Calculated properties

* orthorhombic BaSrAuGeSi$_{2}$ (Fmmm, no. 69): DFT (r2SCAN) avg. Im ε$_{inter}$ for λ from 800 to 2500 nm 16
* tetragonal Mg$_{2}$HfZr$_{2}$ (I4/mmm, no. 139): DFT (r2SCAN) Drude plasma energy ħΩ_p 3.85 eV, √⟨v_F²⟩ 4.38 ×10⁵ m/s, ρ·λ 15.8 ×10⁻¹⁶ Ω m², plasma frequency along the direction where it is lowest 2.92 eV, largest principal value of ω$_{p}$ 4.23 eV, product of resistivity and electron mean free path along the most favourable axis 12.9 ×10⁻¹⁶ Ω m²
* KTlPo2 (I4/mcm): r²SCAN+rVV10 V/N 36.3 Å^3/atom
* Sr2CaAlSi2 (Ibam): DFT (r2SCAN) V/N 28.5 Å^3/atom
* tetragonal Au$_{3}$Cd (I4/mmm, no. 139): DFT (r2SCAN) unscreened free-carrier plasma energy ħω_p 7.55 eV, minimum principal-axis bare plasma energy ħω_p,min 6.57 eV, −ε′/ε″ (633 nm) 2.8, solar absorptance α$_{s}$ (opaque) 18 %, VLT (10 nm film) 45 %, width of the energy range where the principal components of Re ε differ in sign 0.00 eV
* tetragonal RbRh$_{2}$BiSb (I4mm, no. 107): r²SCAN+rVV10 formation energy from the elements -0.41 eV atom⁻¹
* orthorhombic Sc$_{2}$ZrAu$_{4}$Zn$_{2}$ (Amm2, no. 38): DFT (r2SCAN) real permittivity ε′ at 633 nm -2.3, optical dielectric constant (imaginary part, 633 nm) 24
* orthorhombic Y$_{2}$In$_{3}$Ga$_{3}$ (Pmmm, no. 47): DFT (r2SCAN) bulk modulus 66 GPa